Relaxed structures from a DFT study of these cases:
- diethylzinc adsorbed on a full inhibitor layer of aniline (bound by aniline → C6H6N* + ½ H2; 4.5 per nm²) on bare TiN(100)
- the reaction ZnEt2 → ZnEt* + Et* (ZnEt2 = diethylzinc) at a full inhibitor layer of aniline (bound by aniline → C6H6N* + ½ H2; 4.5 per nm²) on bare TiN(100)
- the reaction [C6H6N]* + ZnEt2 → Et* + [C6H6N]ZnEt (ZnEt2 = diethylzinc) at a full inhibitor layer of aniline (bound by aniline → C6H6N* + ½ H2; 4.5 per nm²) on bare TiN(100)
- diethylzinc adsorbed on a full inhibitor layer of aniline (bound by aniline → C6H6N* + ½ H2; 4.5 per nm²), less one molecule per cell, on bare TiN(100)
- the reaction ZnEt2 → ZnEt* + Et* (ZnEt2 = diethylzinc) at a full inhibitor layer of aniline (bound by aniline → C6H6N* + ½ H2; 4.5 per nm²), less one molecule per cell, on bare TiN(100)
- the reaction [C6H5N]H* + ZnEt2 → [C6H5N]ZnEt* + C2H6 (ZnEt2 = diethylzinc) at a full inhibitor layer of aniline (bound by aniline → C6H6N* + ½ H2; 4.5 per nm²), less one molecule per cell, on bare TiN(100)

They can include metastable forms and reference structures, such as a clean host or a free molecule. Learned potentials proposed many of the starting structures, and made any amorphous part.

A slab (C52H58N88Ti80Zn), relaxed in r2SCAN+rVV10 with the first 80 atoms held:
279
Lattice="13.3585 0 0 0 13.3585 0 0 0 30" pbc="T T F"
N 0 0 6
N 6.679 0 6
Ti 4.676 0.668 6
Ti 11.355 0.668 6
N 2.672 1.336 6
N 9.351 1.336 6
Ti 0.668 2.004 6
Ti 7.347 2.004 6
N 5.343 2.672 6
N 12.023 2.672 6
Ti 3.34 3.34 6
Ti 10.019 3.34 6
N 1.336 4.008 6
N 8.015 4.008 6
Ti 6.011 4.676 6
Ti 12.691 4.676 6
N 4.008 5.343 6
N 10.687 5.343 6
Ti 2.004 6.011 6
Ti 8.683 6.011 6
N 0 6.679 6
N 6.679 6.679 6
Ti 4.676 7.347 6
Ti 11.355 7.347 6
N 2.672 8.015 6
N 9.351 8.015 6
Ti 0.668 8.683 6
Ti 7.347 8.683 6
N 5.343 9.351 6
N 12.023 9.351 6
Ti 3.34 10.019 6
Ti 10.019 10.019 6
N 1.336 10.687 6
N 8.015 10.687 6
Ti 6.011 11.355 6
Ti 12.691 11.355 6
N 4.008 12.023 6
N 10.687 12.023 6
Ti 2.004 12.691 6
Ti 8.683 12.691 6
Ti 0 0 8.112
Ti 6.679 0 8.112
N 4.676 0.668 8.112
N 11.355 0.668 8.112
Ti 2.672 1.336 8.112
Ti 9.351 1.336 8.112
N 0.668 2.004 8.112
N 7.347 2.004 8.112
Ti 5.343 2.672 8.112
Ti 12.023 2.672 8.112
N 3.34 3.34 8.112
N 10.019 3.34 8.112
Ti 1.336 4.008 8.112
Ti 8.015 4.008 8.112
N 6.011 4.676 8.112
N 12.691 4.676 8.112
Ti 4.008 5.343 8.112
Ti 10.687 5.343 8.112
N 2.004 6.011 8.112
N 8.683 6.011 8.112
Ti 0 6.679 8.112
Ti 6.679 6.679 8.112
N 4.676 7.347 8.112
N 11.355 7.347 8.112
Ti 2.672 8.015 8.112
Ti 9.351 8.015 8.112
N 0.668 8.683 8.112
N 7.347 8.683 8.112
Ti 5.343 9.351 8.112
Ti 12.023 9.351 8.112
N 3.34 10.019 8.112
N 10.019 10.019 8.112
Ti 1.336 10.687 8.112
Ti 8.015 10.687 8.112
N 6.011 11.355 8.112
N 12.691 11.355 8.112
Ti 4.008 12.023 8.112
Ti 10.687 12.023 8.112
N 2.004 12.691 8.112
N 8.683 12.691 8.112
Ti 4.7 0.651 10.221
Ti 11.38 0.65 10.223
N 2.679 1.328 10.237
N 9.358 1.329 10.238
Ti 0.67 2.003 10.23
Ti 7.35 2.003 10.231
N 5.338 2.679 10.242
N 12.017 2.678 10.242
Ti 3.311 3.355 10.221
Ti 9.991 3.355 10.222
Ti 6.056 4.688 10.229
Ti 12.736 4.687 10.23
N 4.007 5.343 10.248
N 10.687 5.343 10.248
Ti 1.96 6.004 10.221
Ti 8.64 6.004 10.221
Ti 4.699 7.33 10.222
Ti 11.379 7.33 10.222
N 2.678 8.008 10.236
N 9.357 8.008 10.239
Ti 0.669 8.682 10.231
Ti 7.349 8.683 10.231
N 5.338 9.358 10.242
N 12.017 9.358 10.242
Ti 3.311 10.034 10.223
Ti 9.99 10.034 10.223
Ti 6.057 11.367 10.23
Ti 12.735 11.366 10.231
N 4.007 12.022 10.249
N 10.687 12.022 10.25
Ti 1.961 12.682 10.222
Ti 8.64 12.683 10.222
N 6.677 0.007 10.259
N 13.356 0.006 10.26
N 1.339 4.001 10.254
N 8.018 4.001 10.254
N 6.677 6.687 10.258
N 13.356 6.686 10.258
N 1.338 10.68 10.256
N 8.018 10.681 10.255
Ti 2.665 1.343 12.223
Ti 9.343 1.343 12.224
Ti 5.352 2.663 12.223
Ti 12.033 2.661 12.224
Ti 4.002 5.345 12.238
Ti 10.68 5.345 12.238
Ti 2.662 8.02 12.223
Ti 9.342 8.021 12.226
Ti 5.352 9.342 12.224
Ti 12.03 9.343 12.225
Ti 4 12.024 12.238
Ti 10.681 12.025 12.239
N 4.646 0.669 12.325
N 11.328 0.668 12.331
N 0.673 2.007 12.33
N 7.35 2.007 12.333
N 3.362 3.331 12.334
N 10.041 3.33 12.334
N 6.005 4.68 12.339
N 12.685 4.679 12.338
N 2.014 6.016 12.324
N 8.694 6.017 12.323
N 4.646 7.348 12.327
N 11.325 7.348 12.327
N 0.669 8.683 12.332
N 7.35 8.686 12.332
N 3.361 10.011 12.335
N 10.04 10.012 12.336
N 6.006 11.359 12.341
N 12.684 11.357 12.348
N 2.016 12.693 12.327
N 8.694 12.696 12.326
Ti 1.371 4.003 12.535
Ti 8.049 4.005 12.532
Ti 6.651 6.671 12.521
Ti 13.329 6.67 12.524
Ti 1.369 10.679 12.535
Ti 8.05 10.683 12.538
Ti 6.65 13.349 12.523
Ti 13.334 13.343 12.521
H 9.479 1.742 14.438
H 2.881 8.436 14.389
H 9.593 8.472 14.443
N 6.573 0.178 14.491
N 13.291 0.179 14.493
H 2.826 1.736 14.453
N 1.443 4.052 14.496
N 8.121 4.065 14.494
N 13.259 6.846 14.495
N 6.595 6.862 14.49
N 1.433 10.704 14.505
N 8.116 10.726 14.501
H 5.177 4.587 14.605
H 11.829 4.58 14.58
H 5.163 11.257 14.605
H 11.898 11.255 14.692
H 0.489 0.991 14.757
H 7.124 0.986 14.778
H 1.061 4.943 14.809
H 7.755 4.962 14.808
H 0.457 7.649 14.787
H 7.148 7.669 14.773
H 1.046 11.585 14.842
H 7.712 11.604 14.823
C 2.459 2.044 15.43
C 9.099 2.036 15.414
C 2.488 8.686 15.371
C 9.183 8.736 15.417
C 5.235 5.13 15.543
C 11.893 5.108 15.527
C 5.205 11.809 15.539
C 1.775 3.268 15.568
C 8.43 3.266 15.561
C 5.96 6.337 15.594
C 12.624 6.311 15.594
C 1.781 9.893 15.551
C 8.454 9.933 15.566
C 11.908 11.858 15.595
C 5.923 13.02 15.59
C 12.623 13.074 15.602
H 3.353 6.932 16.239
H 9.89 0.276 16.333
H 10.055 7.013 16.339
H 3.291 0.311 16.369
C 2.822 7.856 16.431
C 9.388 1.221 16.497
C 2.775 1.251 16.523
C 9.504 7.931 16.501
H 4.195 3.616 16.637
H 10.849 3.58 16.597
H 4.168 10.293 16.631
C 11.363 4.53 16.671
C 4.705 4.569 16.696
H 10.804 10.424 16.733
C 4.666 11.252 16.69
C 6.016 0.312 16.838
C 12.681 0.436 16.814
H 13.212 1.382 16.837
C 6.075 6.977 16.845
C 11.313 11.378 16.753
H 6.536 1.262 16.895
C 1.451 3.669 16.884
C 8.101 3.656 16.879
C 12.744 6.929 16.856
H 6.606 7.92 16.902
H 13.279 7.87 16.929
C 1.467 10.244 16.885
C 8.095 10.297 16.884
H 0.94 4.615 17.03
H 7.609 4.61 17.033
H 7.551 11.223 17.038
H 0.951 11.182 17.068
C 2.499 8.222 17.731
C 9.045 1.622 17.783
C 2.447 1.668 17.808
C 9.136 8.31 17.787
C 11.513 5.141 17.912
C 4.848 5.202 17.927
C 1.839 9.431 17.94
C 4.79 11.893 17.918
C 11.372 12.108 17.939
C 1.788 2.886 17.973
C 8.41 2.85 17.96
C 12.204 6.347 17.99
C 5.534 6.413 17.987
C 8.438 9.504 17.964
C 5.465 13.11 17.978
C 12.062 13.32 17.954
H 9.269 0.984 18.629
H 2.768 7.581 18.561
H 9.394 7.684 18.632
H 2.697 1.051 18.661
H 11.098 4.679 18.799
H 4.433 4.751 18.82
H 4.366 11.449 18.811
H 10.85 11.748 18.818
H 5.561 0.277 18.922
H 12.109 0.553 18.862
H 12.319 6.849 18.944
H 5.648 6.93 18.933
H 1.527 3.23 18.968
H 8.143 3.185 18.956
H 1.62 9.748 18.956
H 8.147 9.818 18.961
H 1.469 12.429 19.051
H 11.621 9.171 19.166
Zn 13.131 10.926 20.076
C 1.149 12.291 20.091
C 11.88 9.453 20.194
H 0.702 13.249 20.383
H 12.406 8.59 20.619
H 10.043 10.574 20.608
H 2.833 11.038 20.717
H 3.134 12.76 20.9
H 9.921 8.863 20.986
C 10.605 9.72 20.999
C 2.359 11.988 20.979
H 10.824 9.938 22.046
H 2.083 11.922 22.034

A slab (C52H58N88Ti80Zn), relaxed in r2SCAN+rVV10 with the first 80 atoms held:
279
Lattice="13.3585 0 0 0 13.3585 0 0 0 30" pbc="T T F"
N 0 0 6
N 6.679 0 6
Ti 4.676 0.668 6
Ti 11.355 0.668 6
N 2.672 1.336 6
N 9.351 1.336 6
Ti 0.668 2.004 6
Ti 7.347 2.004 6
N 5.343 2.672 6
N 12.023 2.672 6
Ti 3.34 3.34 6
Ti 10.019 3.34 6
N 1.336 4.008 6
N 8.015 4.008 6
Ti 6.011 4.676 6
Ti 12.691 4.676 6
N 4.008 5.343 6
N 10.687 5.343 6
Ti 2.004 6.011 6
Ti 8.683 6.011 6
N 0 6.679 6
N 6.679 6.679 6
Ti 4.676 7.347 6
Ti 11.355 7.347 6
N 2.672 8.015 6
N 9.351 8.015 6
Ti 0.668 8.683 6
Ti 7.347 8.683 6
N 5.343 9.351 6
N 12.023 9.351 6
Ti 3.34 10.019 6
Ti 10.019 10.019 6
N 1.336 10.687 6
N 8.015 10.687 6
Ti 6.011 11.355 6
Ti 12.691 11.355 6
N 4.008 12.023 6
N 10.687 12.023 6
Ti 2.004 12.691 6
Ti 8.683 12.691 6
Ti 0 0 8.112
Ti 6.679 0 8.112
N 4.676 0.668 8.112
N 11.355 0.668 8.112
Ti 2.672 1.336 8.112
Ti 9.351 1.336 8.112
N 0.668 2.004 8.112
N 7.347 2.004 8.112
Ti 5.343 2.672 8.112
Ti 12.023 2.672 8.112
N 3.34 3.34 8.112
N 10.019 3.34 8.112
Ti 1.336 4.008 8.112
Ti 8.015 4.008 8.112
N 6.011 4.676 8.112
N 12.691 4.676 8.112
Ti 4.008 5.343 8.112
Ti 10.687 5.343 8.112
N 2.004 6.011 8.112
N 8.683 6.011 8.112
Ti 0 6.679 8.112
Ti 6.679 6.679 8.112
N 4.676 7.347 8.112
N 11.355 7.347 8.112
Ti 2.672 8.015 8.112
Ti 9.351 8.015 8.112
N 0.668 8.683 8.112
N 7.347 8.683 8.112
Ti 5.343 9.351 8.112
Ti 12.023 9.351 8.112
N 3.34 10.019 8.112
N 10.019 10.019 8.112
Ti 1.336 10.687 8.112
Ti 8.015 10.687 8.112
N 6.011 11.355 8.112
N 12.691 11.355 8.112
Ti 4.008 12.023 8.112
Ti 10.687 12.023 8.112
N 2.004 12.691 8.112
N 8.683 12.691 8.112
Ti 4.7 0.651 10.222
Ti 11.38 0.651 10.224
N 2.678 1.329 10.238
N 9.358 1.329 10.239
Ti 0.67 2.003 10.232
Ti 7.35 2.003 10.233
N 5.338 2.678 10.242
N 12.017 2.678 10.242
Ti 3.311 3.355 10.224
Ti 9.991 3.354 10.224
Ti 6.056 4.687 10.23
Ti 12.735 4.687 10.23
N 4.007 5.343 10.25
N 10.687 5.343 10.25
Ti 1.961 6.004 10.222
Ti 8.64 6.004 10.222
Ti 4.7 7.331 10.222
Ti 11.379 7.331 10.222
N 2.678 8.009 10.237
N 9.357 8.009 10.239
Ti 0.67 8.682 10.232
Ti 7.349 8.683 10.232
N 5.337 9.358 10.242
N 12.017 9.357 10.242
Ti 3.31 10.034 10.224
Ti 9.99 10.034 10.224
Ti 6.056 11.366 10.23
Ti 12.735 11.365 10.231
N 4.008 12.022 10.25
Ti 1.961 12.683 10.223
Ti 8.641 12.684 10.223
N 6.677 0.006 10.259
N 13.357 0.006 10.26
N 1.338 4.002 10.255
N 8.017 4.002 10.255
N 6.677 6.686 10.259
N 13.356 6.685 10.259
N 1.338 10.68 10.256
N 8.017 10.681 10.255
N 10.687 12.023 10.251
Ti 2.664 1.342 12.225
Ti 9.342 1.343 12.226
Ti 5.353 2.663 12.224
Ti 12.033 2.661 12.224
Ti 4.003 5.346 12.239
Ti 10.681 5.345 12.239
Ti 2.661 8.02 12.224
Ti 9.342 8.021 12.226
Ti 5.353 9.342 12.224
Ti 12.032 9.342 12.225
Ti 4.001 12.025 12.24
Ti 10.682 12.025 12.241
N 4.646 0.669 12.325
N 11.327 0.669 12.331
N 0.672 2.006 12.329
N 7.35 2.007 12.332
N 3.361 3.331 12.336
N 10.041 3.331 12.334
N 6.005 4.68 12.339
N 12.685 4.679 12.339
N 2.014 6.016 12.324
N 8.695 6.016 12.323
N 4.646 7.349 12.327
N 11.325 7.348 12.327
N 0.67 8.683 12.331
N 7.351 8.685 12.33
N 3.361 10.011 12.335
N 10.04 10.011 12.336
N 6.006 11.358 12.34
N 12.684 11.357 12.345
N 2.016 12.694 12.326
N 8.694 12.696 12.325
Ti 1.37 4.003 12.535
Ti 8.048 4.005 12.532
Ti 6.65 6.67 12.517
Ti 13.327 6.668 12.521
Ti 1.368 10.68 12.533
Ti 8.049 10.682 12.537
Ti 6.649 13.348 12.52
Ti 13.333 13.343 12.517
H 2.851 1.751 14.447
H 9.516 1.759 14.436
H 2.892 8.441 14.397
H 9.582 8.462 14.45
N 6.573 0.174 14.488
N 13.288 0.174 14.489
N 1.432 4.045 14.497
N 8.114 4.058 14.494
N 13.258 6.848 14.49
N 6.592 6.859 14.487
N 1.429 10.703 14.503
N 8.109 10.721 14.5
H 5.147 4.596 14.603
H 11.796 4.595 14.59
H 5.14 11.264 14.598
H 11.877 11.257 14.676
H 0.49 0.981 14.757
H 7.131 0.976 14.776
H 1.039 4.93 14.814
H 7.735 4.948 14.813
H 0.464 7.645 14.779
H 7.15 7.663 14.771
H 1.036 11.581 14.837
H 7.702 11.599 14.82
C 2.465 2.041 15.424
C 9.116 2.037 15.409
C 2.491 8.691 15.377
C 9.174 8.733 15.423
C 5.219 5.138 15.542
C 11.876 5.127 15.534
C 5.194 11.813 15.535
C 1.767 3.257 15.566
C 8.428 3.257 15.559
C 5.957 6.337 15.592
C 12.621 6.322 15.593
C 1.776 9.894 15.551
C 8.448 9.932 15.568
C 11.898 11.853 15.584
C 5.923 13.017 15.587
C 12.623 13.063 15.597
H 9.927 0.284 16.324
H 3.367 6.948 16.255
H 3.307 0.309 16.354
H 10.045 7.013 16.353
C 2.828 7.868 16.442
C 2.782 1.243 16.513
C 9.41 1.221 16.491
C 9.498 7.934 16.512
H 4.167 3.634 16.638
H 10.824 3.615 16.619
H 4.149 10.303 16.627
C 4.688 4.58 16.697
C 11.349 4.558 16.686
H 10.794 10.414 16.717
C 4.656 11.256 16.687
C 11.309 11.366 16.742
C 6.028 0.303 16.836
C 12.694 0.413 16.815
H 13.233 1.354 16.842
C 6.085 6.973 16.843
H 6.558 1.247 16.894
C 1.433 3.647 16.883
C 8.087 3.636 16.877
C 12.756 6.944 16.851
H 6.626 7.91 16.9
H 13.301 7.879 16.916
C 1.453 10.247 16.882
C 8.092 10.304 16.884
H 0.915 4.588 17.033
H 7.581 4.582 17.034
H 7.551 11.233 17.035
H 0.93 11.181 17.061
C 2.498 8.236 17.74
C 2.442 1.648 17.799
C 9.055 1.61 17.777
C 9.133 8.32 17.796
C 4.845 5.209 17.928
C 11.515 5.172 17.923
C 1.827 9.44 17.943
C 4.791 11.892 17.917
C 11.382 12.084 17.934
C 8.402 2.829 17.956
C 1.773 2.859 17.969
C 5.544 6.413 17.987
C 12.219 6.372 17.992
C 8.436 9.516 17.968
C 5.477 13.104 17.977
C 12.081 13.29 17.956
H 2.694 1.026 18.649
H 9.284 0.971 18.62
H 2.772 7.6 18.572
H 9.392 7.699 18.644
H 11.103 4.716 18.815
H 4.43 4.76 18.823
H 4.367 11.449 18.809
H 10.869 11.716 18.815
H 5.583 0.266 18.922
H 12.144 0.512 18.87
H 5.671 6.926 18.934
H 12.348 6.876 18.943
H 1.504 3.195 18.965
H 8.125 3.156 18.953
H 1.598 9.759 18.955
H 8.149 9.837 18.964
H 1.436 12.401 19.105
H 11.565 9.18 19.262
Zn 13.107 10.91 20.16
C 1.149 12.248 20.151
C 11.805 9.484 20.288
H 0.726 13.206 20.478
H 10 10.686 20.607
H 2.831 10.956 20.695
H 12.284 8.616 20.756
H 3.165 12.669 20.907
H 9.803 8.995 21.039
C 10.517 9.827 21.044
C 2.381 11.908 20.995
H 10.714 10.074 22.09
H 2.136 11.821 22.056

A slab (C52H58N88Ti80Zn), relaxed in r2SCAN+rVV10 with the first 80 atoms held:
279
Lattice="13.3585 0 0 0 13.3585 0 0 0 30" pbc="T T F"
N 0 0 6
N 6.679 0 6
Ti 4.676 0.668 6
Ti 11.355 0.668 6
N 2.672 1.336 6
N 9.351 1.336 6
Ti 0.668 2.004 6
Ti 7.347 2.004 6
N 5.343 2.672 6
N 12.023 2.672 6
Ti 3.34 3.34 6
Ti 10.019 3.34 6
N 1.336 4.008 6
N 8.015 4.008 6
Ti 6.011 4.676 6
Ti 12.691 4.676 6
N 4.008 5.343 6
N 10.687 5.343 6
Ti 2.004 6.011 6
Ti 8.683 6.011 6
N 0 6.679 6
N 6.679 6.679 6
Ti 4.676 7.347 6
Ti 11.355 7.347 6
N 2.672 8.015 6
N 9.351 8.015 6
Ti 0.668 8.683 6
Ti 7.347 8.683 6
N 5.343 9.351 6
N 12.023 9.351 6
Ti 3.34 10.019 6
Ti 10.019 10.019 6
N 1.336 10.687 6
N 8.015 10.687 6
Ti 6.011 11.355 6
Ti 12.691 11.355 6
N 4.008 12.023 6
N 10.687 12.023 6
Ti 2.004 12.691 6
Ti 8.683 12.691 6
Ti 0 0 8.112
Ti 6.679 0 8.112
N 4.676 0.668 8.112
N 11.355 0.668 8.112
Ti 2.672 1.336 8.112
Ti 9.351 1.336 8.112
N 0.668 2.004 8.112
N 7.347 2.004 8.112
Ti 5.343 2.672 8.112
Ti 12.023 2.672 8.112
N 3.34 3.34 8.112
N 10.019 3.34 8.112
Ti 1.336 4.008 8.112
Ti 8.015 4.008 8.112
N 6.011 4.676 8.112
N 12.691 4.676 8.112
Ti 4.008 5.343 8.112
Ti 10.687 5.343 8.112
N 2.004 6.011 8.112
N 8.683 6.011 8.112
Ti 0 6.679 8.112
Ti 6.679 6.679 8.112
N 4.676 7.347 8.112
N 11.355 7.347 8.112
Ti 2.672 8.015 8.112
Ti 9.351 8.015 8.112
N 0.668 8.683 8.112
N 7.347 8.683 8.112
Ti 5.343 9.351 8.112
Ti 12.023 9.351 8.112
N 3.34 10.019 8.112
N 10.019 10.019 8.112
Ti 1.336 10.687 8.112
Ti 8.015 10.687 8.112
N 6.011 11.355 8.112
N 12.691 11.355 8.112
Ti 4.008 12.023 8.112
Ti 10.687 12.023 8.112
N 2.004 12.691 8.112
N 8.683 12.691 8.112
Ti 4.704 0.648 10.221
Ti 11.38 0.652 10.224
N 2.68 1.328 10.243
N 9.357 1.33 10.238
Ti 0.671 1.999 10.226
Ti 7.349 2.007 10.224
N 5.336 2.68 10.243
N 12.017 2.677 10.239
Ti 3.308 3.356 10.226
Ti 9.988 3.353 10.223
Ti 6.053 4.689 10.228
Ti 12.736 4.685 10.227
N 4.008 5.346 10.248
N 10.685 5.343 10.244
Ti 1.962 6.003 10.221
Ti 8.637 6.005 10.219
Ti 4.707 7.339 10.232
Ti 11.379 7.332 10.214
N 2.68 8.007 10.237
N 9.353 8.012 10.236
Ti 0.671 8.684 10.23
Ti 7.336 8.683 10.242
N 5.338 9.356 10.245
N 12.017 9.359 10.241
Ti 3.324 10.031 10.228
Ti 9.989 10.038 10.221
Ti 6.052 11.352 10.238
Ti 12.734 11.367 10.232
N 4.009 12.02 10.241
N 10.687 12.025 10.249
Ti 1.964 12.676 10.225
Ti 8.639 12.691 10.223
N 0 0.004 10.26
N 6.676 0.004 10.256
N 1.338 4.002 10.254
N 8.016 4.003 10.255
N 6.677 6.685 10.264
N 13.355 6.686 10.257
N 1.339 10.678 10.259
N 8.018 10.683 10.257
Ti 2.673 1.343 12.224
Ti 9.341 1.339 12.233
Ti 5.352 2.673 12.228
Ti 12.034 2.662 12.22
Ti 3.999 5.347 12.234
Ti 10.671 5.346 12.23
Ti 2.665 8.02 12.22
Ti 9.347 8.028 12.216
Ti 12.026 9.348 12.224
Ti 4.008 12.011 12.235
Ti 10.687 12.031 12.236
N 4.656 0.676 12.321
N 11.334 0.669 12.334
N 0.676 2.001 12.309
N 7.349 2.001 12.305
N 10.039 3.338 12.333
N 12.677 4.679 12.331
N 2.01 6.02 12.323
N 8.7 6.013 12.324
N 4.658 7.336 12.346
N 11.314 7.351 12.306
N 0.665 8.678 12.322
N 7.361 8.683 12.339
Ti 5.357 9.338 12.285
N 3.347 10.007 12.322
N 10.041 10.014 12.335
N 6.007 11.367 12.338
N 2.024 12.684 12.33
N 8.691 12.713 12.321
N 3.348 3.336 12.361
N 6.002 4.676 12.354
N 12.688 11.36 12.357
Ti 6.638 0.013 12.512
Ti 1.36 3.996 12.538
Ti 8.042 3.985 12.526
Ti 6.662 6.652 12.546
Ti 13.309 6.669 12.501
Ti 1.361 10.661 12.546
Ti 8.058 10.697 12.521
Ti 13.35 13.352 12.523
H 5.806 9.739 14.279
H 3.969 12.787 14.34
H 9.887 1.894 14.35
H 2.425 8.09 14.432
N 6.581 0.159 14.5
N 0.043 0.276 14.489
N 8.024 3.851 14.486
N 1.252 4.034 14.488
N 6.76 6.74 14.524
N 13.125 6.84 14.465
H 9.502 8.466 14.502
N 1.377 10.576 14.531
N 8.203 10.834 14.48
H 11.485 4.69 14.572
H 0.582 1.109 14.719
H 3.228 2.225 14.716
H 0.634 4.81 14.719
H 4.632 5.078 14.745
H 11.949 11.398 14.685
H 7.504 7.39 14.773
H 0.359 7.612 14.766
H 4.769 8.364 14.809
H 7.746 11.702 14.763
H 7.409 0.627 14.872
H 7.462 4.61 14.863
H 4.143 10.026 14.862
H 0.996 11.457 14.87
C 5.025 9.405 15.004
C 9.337 1.958 15.29
C 4.427 12.708 15.322
C 2.185 8.459 15.426
C 8.404 2.999 15.485
C 11.615 5.227 15.51
C 9.32 8.917 15.477
C 5.74 13.166 15.529
C 2.721 2.479 15.647
C 1.692 3.437 15.642
C 12.448 6.362 15.56
C 1.631 9.738 15.588
C 8.704 10.178 15.567
C 12.131 11.902 15.63
C 12.894 13.086 15.643
C 5.075 5.406 15.685
C 6.192 6.256 15.681
H 10.481 0.369 16.158
H 2.607 12.03 16.165
C 9.755 1.149 16.342
H 2.899 6.652 16.307
H 6.588 9.028 16.4
C 5.66 9.597 16.359
C 3.625 12.311 16.375
H 10.11 7.219 16.493
C 2.486 7.633 16.495
H 5.958 10.643 16.463
H 10.465 3.801 16.61
C 9.691 8.208 16.608
C 11.061 4.699 16.67
H 4.071 1.331 16.827
C 3.212 1.979 16.842
C 7.898 3.163 16.795
C 12.631 6.973 16.821
H 11.173 10.381 16.773
C 11.695 11.326 16.811
C 13.157 0.323 16.894
H 0.377 1.239 16.927
C 1.152 3.818 16.89
H 3.654 4.336 16.853
H 0.37 4.564 16.915
C 4.523 4.968 16.88
C 6.744 6.589 16.937
H 13.214 7.883 16.877
C 1.376 10.133 16.924
C 8.57 10.724 16.863
C 6.168 13.248 16.874
H 7.174 3.947 16.977
H 7.629 7.207 16.965
H 8.133 11.71 16.961
H 7.151 0.295 17.076
H 0.937 11.106 17.108
C 9.277 1.36 17.629
C 4.09 12.324 17.684
C 8.346 2.379 17.841
C 2.254 8.056 17.799
C 11.302 5.281 17.909
C 9.488 8.739 17.877
C 5.371 12.819 17.922
C 12.09 6.429 17.97
C 1.686 9.317 17.997
C 8.927 10.011 17.99
C 11.949 11.931 18.037
C 2.657 2.346 18.062
C 1.615 3.269 18.073
C 5.058 5.335 18.107
C 6.187 6.148 18.123
Zn 4.818 9.187 18.054
C 12.68 13.117 18.065
H 9.626 0.739 18.444
H 3.447 12.013 18.499
H 2.469 7.4 18.633
H 7.949 2.556 18.835
H 10.883 4.842 18.806
H 9.763 8.168 18.756
H 12.278 6.917 18.921
H 5.753 12.884 18.936
H 12.892 0.25 19.008
H 3.054 1.936 18.983
H 1.167 3.583 19.009
H 4.604 4.981 19.025
H 1.479 9.669 19.001
H 8.773 10.453 18.968
H 11.597 11.473 18.954
H 6.644 6.442 19.063
C 4.652 8.985 19.984
H 4.394 7.943 20.207
H 3.809 9.587 20.343
H 6.79 8.785 20.4
H 6.193 10.425 20.558
C 5.932 9.377 20.731
H 5.847 9.242 21.815
